compound & space group & system & theory & work function [eV] \\
\hline
Ba$_4$In$_2$O & I4$_1$/amd, #141 & (001) face, 7.6 Å film & HISS & 2.52 \\